| formula | space group | system | theory | remark | result |
|---|---|---|---|---|---|
| antiperovskite Sr3GeO(1 0 0) | Pnma, No. 62 | 14.2 Å film | PBEsol | - | surface energy γ 0.62 J m-2 |
| LaRhNiGa2(1 0 0) | P4/nmm, No. 129 | 6.4 Å film | BEEF-vdW | doubtful: it includes the strain energy of another functional's geometry | surface energy γ 1.25 J m-2 |
| Al2Ga3P5 | Imm2 | - | HSE06 | - | mean atomic volume 20.5 Å3/atom |
| Pd2NiAu(11-20) | R-3m, No. 166 | 9.6 Å film | PBEsol | - | net magnetic moment μ 0.33 μB/atom |
| Mg4IrRhGe2(11-20) | P-6m2, No. 187 | 10.7 Å film | HSE06 | doubtful: it includes the strain energy of another functional's geometry | surface energy γ 1.32 J m-2 |
| Ni5InP | P4/mmm, No. 123 | - | SOGGA | - | average DOS within approximately ±0.4 eV of the Fermi level 0.415 states/eV per atom |
| CrSeI | P21/m, No. 11 | atomically thin sheet, 2 layers | r²SCAN+rVV10 | - | net magnetic moment μ 1.00 μB/atom |
| Ta3V3Si2Ge | P-6, No. 174 | - | r2SCAN | - | VRH Poisson's ratio 0.253; polycrystalline longitudinal sound velocity 5.947 km/s; polycrystalline shear wave velocity 3.420 km/s; Debye temperature from elastic constants 459.7 K |
| MgTiNi | P4/nmm, No. 129 | neutral point defect V_Mg, 24-atom cell | r2SCAN | - | average DOS within approximately ±0.4 eV of the Fermi level 0.800 states/eV per atom |
| LaAgZn2 | Fm-3m, No. 225 | - | SevenNet-l3i5 (machine-learned potential) | - | ΔHf -0.28 eV per atom |
| TaPt4 | C2/m, No. 12 | - | LDA | - | average DOS within approximately ±0.4 eV of the Fermi level 0.984 states/eV per atom |
| Ag2SiS3 | Cmc21, No. 36 | - | PBEsol | - | ΔHf -0.38 eV per atom |